## fluorinated α-phase Al2O3(0001) with 10.2 F per square nanometre, ligand transfer F* + HBr → Br* + HF, which hands Br to a top Al atom (originally bonded to 2 O and 2 F), in-plane supercell area: 1.37 nm2
HSE06-D3(BJ)//r²SCAN+rVV10 results
remark: not checked against measurements; the starting site has a lower form
adsorption energy before reaction (negative if bound): -0.39 eV
reaction energy ΔE = E(separated products) − E(separated reactants): 0.02 eV

## adatom-reconstructed clean Si(111)-2×2, reaction GeH3SiH3(g) → GeH2SiH3* + H* (dissociative adsorption; GeH2SiH3 goes to the Si adatom and H to the Si rest atom) at an adatom and the nearest rest atom (bare Si and bare Si), 1.54 nm² simulation cell
HSE06-D3(BJ)//r²SCAN+rVV10 results
remark: not checked against measurements
adsorption energy before reaction (negative if bound): -0.54 eV
reaction energy ΔE, separated reactants → product: -2.37 eV

## amorphous HfOF2, ligand transfer F* + SiHCl(CH3)2 → Cl* + SiHF(CH3)2, which hands Cl to a top Hf atom (originally bonded to 6 F), 1.39 nm² cell
r²SCAN+rVV10 results
remark: not checked against measurements; one site of one small amorphous model
adsorption energy before reaction (negative if bound): -1.00 eV
reaction energy ΔE = E(separated products) − E(separated reactants): -0.13 eV
reaction energy before product desorption, relative to the separated reactants: -0.82 eV
desorption energy of the gaseous reaction product: 0.69 eV

## hydroxylated rutile-SnO2(110) carrying 4.7 terminal OH nm⁻² and 4.7 bridging OH nm⁻², reaction O-H* + Sn(iPr)(NMe2)3 → O-Sn(iPr)(NMe2)2* + HNMe2 (first ligand exchange), 1.29 nm² simulation cell
HSE06-D3(BJ)//r²SCAN+rVV10 results
remark: not checked against measurements; sensitive to the slab's thickness
adsorption energy before reaction (negative if bound): -1.20 eV
best-site reaction energy including product desorption, from separated reactants to separated products (best of the sites found): -1.32 eV

## bare (0001) face of hexagonal-phase La2O3, etch step CH2F2(g) → CH2F (on 1 La and 1 O) + F (on 3 La), with the surface's La-O formed (CH2F2 breaking its C-F bond), lateral cell size: 1.20 nm²
RPBE//r²SCAN+rVV10 results
remark: not checked against measurements
reactant adsorption energy (negative if bound): 0.12 eV
ΔE (separated reactants → product): -1.05 eV

## amorphous SiO2 with 4.1 F per nm², etch step (*O)SiF3 + CF3(g) → *O• + SiF3(CF3)(g) (CF3• breaking the last Si-O back bond, from the Si side; once the site has reacted with 1 HF), at a site where one Si atom starts bonded to F at 1.56, F at 1.56, F at 1.57, O at 1.60 Å, 1.45 nm² cell
HSE06-D3(BJ)//r²SCAN+rVV10 with a ωB97M-V cluster correction results
remark: not checked against measurements; one patch of a glass that a learned potential made; one site of one small amorphous model; the surface is metastable, as it has a lower form
adsorption energy before reaction (negative if bound): -0.26 eV
reaction energy ΔE = E(separated products) − E(separated reactants): 2.62 eV
reaction energy before product desorption, relative to the separated reactants: 2.29 eV
desorption energy of the gaseous reaction product: 0.33 eV

## otherwise adsorbate-free AlN(10-10), reaction B(C2H5)3(g) + NH2* → NH(B(C2H5)2)* + C2H6(g) (exchange with a surface group; the two bonds swap partners) at a surface Al atom, a neighbouring N is H-terminated, 1.23 nm² supercell
HSE06-D3(BJ)//r²SCAN+rVV10 results
remark: not checked against measurements
reactant adsorption energy (negative if bound): -2.10 eV
reaction energy after byproduct desorption, relative to the separated reactants: -1.98 eV
ΔE (separated reactants → adsorbed products, before desorption): -2.54 eV
ΔE for desorption of the volatile product: 0.56 eV

## F-covered Ge(110) with one adatom bound to each topmost Ge, etch step (*Ge)(*GeF)2GeF + H2O(g) → (*Ge)(*GeF)GeF(OH) + *GeHF (H2O breaking the Ge-Ge chain bond), lateral cell size: 1.36 nm²
HSE06-D3(BJ)//r²SCAN+rVV10 results
remark: not checked against measurements
reactant adsorption energy (negative if bound): -0.48 eV
ΔE (separated reactants → product): 0.64 eV

## β-Si3N4(10-10) slab capped with 4.5 NH2/nm² and 4.5 NH/nm², etch step (*N)2SiF2 + H2O(g) → (*N)SiF2(OH) + *NH (H2O breaking the Si-N back bond; once the site has reacted with 1 HF), lateral cell size: 1.32 nm²
HSE06-D3(BJ)//r²SCAN+rVV10 results
remark: not checked against measurements
reactant adsorption energy (negative if bound): -0.68 eV
ΔE (separated reactants → product): -0.37 eV

## otherwise adsorbate-free InN(10-10) surface, reaction NH3(g) + Cl* → NH2* + HCl(g) (exchange with a surface group; the molecule's H atom bonds to the surface group's Cl atom, and the rest of the molecule stays on the surface) at a surface In atom, with an H-terminated N neighbour, 1.61 nm² supercell
HSE06-D3(BJ)//r²SCAN+rVV10 results
remark: not checked against measurements
adsorption energy before reaction (negative if bound): -1.71 eV
net reaction energy including product desorption, from separated reactants to separated products: 1.15 eV

## InSb(110) clean surface, reaction GaCl3(g) → GaCl2* + Cl* (dissociative adsorption; GaCl2 goes to the Sb atom and Cl to the In atom) at two bonded surface atoms (bare In and bare Sb), 1.80 nm² simulation cell
rev-vdW-DF2//r²SCAN+rVV10 results
remark: not checked against measurements
adsorption energy before reaction (negative if bound): -1.86 eV
reaction energy ΔE, separated reactants → product: -1.50 eV

## β-ZrF4 (100) surface, ligand transfer F* + SiBr4 → Br* + SiFBr3, which hands Br to a top Zr atom (originally bonded to 6 F), in-plane supercell area: 1.54 nm2
ωB97M-V//r²SCAN+rVV10 results
remark: not checked against measurements
adsorption energy before reaction (negative if bound): -0.59 eV
reaction energy before product desorption, relative to the separated reactants: -0.72 eV
overall reaction energy for the lowest-energy surface structure found, separated reactants to separated products: -0.26 eV

## H-terminated 4H-SiC(000-1) (one H per surface C atom), etch step (*Si)3CH + H2O(g) → (*Si)2CH2 + *Si(OH) (H2O breaking the C-Si back bond), lateral cell size: 0.98 nm²
RPBE//r²SCAN+rVV10 results
remark: not checked against measurements; on the hexagonally stacked one of this polytype's two terraces
reactant adsorption energy (negative if bound): 0.06 eV

## surface-fluorinated rutile TiO2(110) with F coverages of 5.2 nm⁻² (terminal) and 5.2 nm⁻² (bridging), etch step *TiF + HCl(g) → *TiF-Cl + H (on 1 O) (HCl splitting its H-Cl bond), in-plane supercell area: 1.15 nm2
RPBE//r²SCAN+rVV10 results
remark: not checked against measurements; sensitive to the slab's thickness; the surface is metastable, as it has a lower form
adsorption energy before reaction (negative if bound): 0.06 eV
ΔE_rxn (separated reactants → product): 1.47 eV

## clean GaAs(001)-β2(2×4), reaction AsH2C(CH3)3(g) → AsHC(CH3)3* + H* (dissociative adsorption) at the two atoms of one dimer (bare As and bare As), topmost dimer, cell area 2.55 nm²
HSE06-D3(BJ)//r²SCAN+rVV10 results
remark: not checked against measurements; the adsorbed state is at another site
adsorption energy before reaction (negative if bound): -1.44 eV

## otherwise adsorbate-free GaN(10-10) surface, reaction NH3(g) + CH3* → NH2* + CH4(g) (exchange with a surface group; the molecule's H atom bonds to the surface group's C atom, and the rest of the molecule stays on the surface) at a surface Sc atom next to N, with an H-terminated N neighbour, 1.32 nm² supercell
r²SCAN+rVV10 results
remark: not checked against measurements
adsorption energy before reaction (negative if bound): -1.75 eV
net reaction energy including product desorption, from separated reactants to separated products: -2.01 eV
reaction energy ΔE, separated reactants → adsorbed products (before desorption): -2.38 eV
energy cost of desorbing the gaseous product from the surface: 0.37 eV

## amorphous AlOF (a-AlOF), ligand transfer F* + AlH(CH3)2 → H* + AlF(CH3)2, which hands H to a top Al atom (originally bonded to 4 F and 2 O), in-plane supercell area: 1.39 nm2
ωB97M-V//r²SCAN+rVV10 results
remark: not checked against measurements; one site of one small amorphous model; the starting site has a lower form
adsorption energy before reaction (negative if bound): -1.92 eV
reaction energy before product desorption, relative to the separated reactants: -1.62 eV
overall reaction energy for the lowest-energy surface structure found, separated reactants to separated products: 0.02 eV

## otherwise H-terminated GaN(0001), reaction Zn(C2H5)2(g) + NH2* → NH(ZnC2H5)* + C2H6(g) (exchange with a surface group; the two bonds swap partners) at a surface Ga atom, 3/4 ML H, with an H-terminated Ga neighbour, 1.05 nm² supercell
r²SCAN+rVV10 results
remark: not checked against measurements; the surface rearranged as it relaxed
adsorption energy before reaction (negative if bound): -0.79 eV
net reaction energy including product desorption, from separated reactants to separated products: -0.72 eV
reaction energy ΔE, separated reactants → adsorbed products (before desorption): -1.25 eV
energy cost of desorbing the gaseous product from the surface: 0.53 eV

## fluorinated monoclinic ZrO2(-111), with 18.0 F per nm², ligand transfer F* + SiCl4 → Cl* + SiFCl3, which hands Cl to a top Zr atom (originally bonded to 5 F and 3 O; already with 1 Cl in place of as many F), 1.33 nm² cell
ωB97M-V//r²SCAN+rVV10 results
remark: not checked against measurements; the starting surface has a lower form; the surface is metastable, as it has a lower form
adsorption energy before reaction (negative if bound): -0.50 eV
reaction energy before product desorption, relative to the separated reactants: 0.12 eV
overall reaction energy for the lowest-energy surface structure found, separated reactants to separated products: 0.03 eV

## hydroxylated monoclinic HfO2 (-111) with terminal and bridging OH densities of 2.3 and 2.3 nm⁻² respectively, reaction O-H* + SiH2Me2 → O-SiHMe2* + H2 (first ligand exchange), computational cell spanning 1.31 nm^2
RPBE//r²SCAN+rVV10 results
remark: not checked against measurements
reactant adsorption energy (negative if bound): 0.21 eV
final-state energy with the by-product desorbed, referenced to the isolated reactants (best site found): -0.65 eV

## H-terminated Si0.5Ge0.5(100)-(2×1) with one H per dimer atom, etch step (*GeH)(*Si)2Si(OH) + H2O(g) → (*Si)2Si(OH)2 + *GeH2 (H2O breaking the Si-Ge dimer bond), attack on the 2.47 Å bond of Si, initial distances to O, Si, Si and Ge of 1.66, 2.35, 2.36 and 2.47 Å respectively, 1.22 nm² slab cell
HSE06-D3(BJ)//r²SCAN+rVV10 with a ωB97M-V cluster correction results
remark: not checked against measurements; one random arrangement of the alloy
reactant adsorption energy (negative if bound): -0.46 eV

## adsorbate-free rutile GeO2(110), etch step COF2(g) → COF (on 1 O) + F (on 1 Ge) (COF2 breaking its C-F bond), lateral cell size: 1.07 nm²
RPBE//r²SCAN+rVV10 results
remark: not checked against measurements; sensitive to the slab's thickness
reactant adsorption energy (negative if bound): 0.14 eV
ΔE (separated reactants → product): -0.54 eV

## NiCl2(10-14) slab, ligand transfer Cl* + CH3COOH → CH3COO* + HCl, which hands CH3COO to a top Ni atom (originally bonded to 5 Cl), in-plane supercell area: 1.44 nm2
ωB97M-V//r²SCAN+rVV10 results
remark: not checked against measurements
adsorption energy before reaction (negative if bound): -1.02 eV
reaction energy ΔE = E(separated products) − E(separated reactants): 0.22 eV
reaction energy before product desorption, relative to the separated reactants: 0.06 eV
desorption energy of the gaseous reaction product: 0.17 eV

## InP(110) surface without adsorbates, reaction MeOH → OMe* + H* (dissociative adsorption), 1.47 nm² simulation cell
r²SCAN+rVV10 results
remark: not checked against measurements
adsorption energy before reaction (negative if bound): -1.02 eV
reaction energy ΔE, separated reactants → product: -0.48 eV